Calculated properties

We ran r2SCAN-D4//ωB97X-D3(BJ) on gas-phase Ir(SiH₃)(CO) fragmentation yielding Ir(CO) and SiH₃ (remark: not checked against measurements; includes a large, rough spin-orbit shift) and found that its bond strength (BDE, 0 K) is 2.85 eV. We ran dielectric-dependent r2SCAN hybrid on r2SCAN geometries on Cr interstitial at the interstitial-type Frank partial dislocation in silicon [#227] (Burgers vector 1/3⟨111⟩, line along ⟨110⟩, fault plane (111), core structure: 5/7 ring, with every atom fourfold, one defect per 15.4 Å of line) (remark: the same calculation in r2SCAN missed its lab check) and found that its segregation energy to the dislocation for charge state +1, sign chosen so that positive means attraction is 0.42 eV. We ran r²SCAN on an O atom (bonded to 1 In, 1 Ga and 1 Zn; 3.63 Å from the defect) at an O vacancy holding one H (charge -1; as H on metal; the missing O was bonded to 1 In, 1 Ga and 2 Zn; nearest metals Zn at 1.9 Å, Ga at 1.9 Å, In at 2.3 Å, Zn at 2.4 Å and Ga at 3.5 Å) in underdense amorphous InGaZnO₄ of density 5.53 g/cm³ (remark: not checked against measurements; a learned potential made the glass; it may ionize in a larger cell; metals trap two of the electrons, and in HSE06 such forms are almost never as stable as charge +1; without the cell's charged background, about 0.2 eV higher per unit of positive charge; with the core hole its sign may differ) and found that its O 1s binding energy shift in the initial-state approximation, relative to the O mean in the pristine film is -0.36 eV and its initial-state chemical shift of the O 1s XPS binding energy from the same atom's defect-free value is -0.12 eV. When the product complex of the gas-phase abstraction WF6 + SiH3 → WF5 + SiH3F (doublet) is calculated with PW6B95-D3(BJ)//ωB97X-D3(BJ) (remark: not checked against measurements; strong spin-orbit coupling is left out), the enthalpy at 298 K with respect to the infinitely separated reactants is -182.8 kJ mol⁻¹. We ran r²SCAN on one extra Rh atom in amorphous SiC:H containing 42% H (charge state -1, EF at midgap, averaged over the lowest-energy site of each cell) (remark: not checked against measurements; the glass is a bond-switching model) and found that its solution energy relative to bulk Rh is 0.49 eV and its insertion energy relative to an isolated Rh atom is -4.92 eV. When iPrOH adsorbed on amorphous SiO2 with 4.1 Si-CH3 per nm² (molecular adsorbate, areal density 0.69 nm⁻²) is calculated with r2SCAN+rVV10 (remark: one small patch, and a learned potential made the glass), the adsorbate charge state from Bader charge analysis (net charge, electron gain negative) is 0.01 e and the VL shift upon adsorption is 0.04 eV. We ran scalar-relativistic PBE0 on the Fe + Mo system (two neutral atoms in free space) (lowest electronic state found, head-on collision, vs. center-of-mass energy) (remark: not checked against measurements) and found that its r_min(E = 1000 eV) is 0.596 angstrom and its r_min(E = 3000 eV) is 0.4158 angstrom. When the band of the bend of OH bonded to two Hf (the 2nd highest in wavenumber of 3 such; 4 modes per cell) at the reacting site before the step O-H* + HfCl4 → O-HfCl3* + HCl on hydroxylated monoclinic HfO2(001), with 7.6 bridging OH per nm² (1.1 nm² cell) is calculated with PBEsol (remark: such values missed their lab check in r2SCAN+rVV10), the harmonic vibrational frequency (intensity-weighted average) is 661 1/cm.